Calculated properties

## electron-attachment-induced cleavage of vapor-phase BF2Br into neutral BF2 and the atomic bromine anion
B2GP-PLYP-D3(BJ)//ωB97X-D3(BJ) results
remark: not checked against measurements
thermochemical threshold at 0 K: 1.08 eV